Crystal, Theory, Energy difference ΔE with respect to the P21/c phase [meV per atom]
ferroelectric orthorhombic HfO₂, DFT (PBE), 26.41